Simulation summary

[LDA] Ca3N3V (space group #63), (001)-oriented surface, 7.5 Å thick layer (remark: doubtful: it includes the strain energy of another functional's geometry): surface energy per unit area = 1.16 J/m2
[PET-OMAD-S (machine-learned potential)] CaCuSn (space group #189), (10-10)-oriented surface, 12.7 Å thick layer: surface energy per unit area = 0.85 J/m2
[PBEsol] CeRbSe2 (space group #166), (11-20)-oriented surface, 4.3 Å thick layer: surface energy per unit area = 0.49 J/m2
[PET-OMAD-S (machine-learned potential)] Pd8GaTe2 (space group P-1), (010) surface, 12.0 Å film: surface energy per unit area = 0.96 J/m2
[HSE06] Au2BaMgZn2 (space group #164), (10-10)-oriented surface, 7.8 Å thick layer (remark: doubtful: it includes the strain energy of another functional's geometry): surface energy per unit area = 0.74 J/m2
[LDA] In5P2Sb3 (space group #71), (010)-oriented surface, 8.7 Å thick layer (remark: doubtful: it includes the strain energy of another functional's geometry): surface energy per unit area = 0.51 J/m2
[HSE06] Mo2RhV3 (space group #123), (101)-oriented surface, 8.6 Å thick layer (remark: doubtful: it includes the strain energy of another functional's geometry): surface energy per unit area = 3.01 J/m2
[HSE06] La4Se5Y (space group #87), (001)-oriented surface, 9.0 Å thick layer (remark: doubtful: it includes the strain energy of another functional's geometry): surface energy per unit area = 0.46 J/m2
[PBEsol] TiNb2Mn3 (space group P4/mmm), (110) surface, 6.4 Å film: surface energy per unit area = 2.88 J/m2
[EAM (force field)] Ta4Ti4W3 (space group #12), (110)-oriented surface, 8.9 Å thick layer: surface energy per unit area = 2.05 J/m2
[HSE06] Ga2NiSc (space group #63), (010)-oriented surface, 9.5 Å thick layer (remark: doubtful: it includes the strain energy of another functional's geometry): surface energy per unit area = 1.49 J/m2
[PBEsol] GaHf4InN2 (space group #187), (11-20)-oriented surface, 8.0 Å thick layer: surface energy per unit area = 2.10 J/m2